Calculated properties

We ran BEEF-vdW on MgCrGaO4 (Imma) (remark: not the ground state) and found that its mean electron effective mass is 0.60 electron masses.